rev-vdW-DF2 gives InAl3Ga2Se5S (Cm) a formation energy of -0.7 eV/atom.
HISS gives the BaIrSbO6(11-20) surface (P312, trigonal) (t_film = 8.0 Å) (remark: doubtful: the run may have ended in a false, metastable or unconverged electronic or spin state) a surface energy of 1.1 J/m2.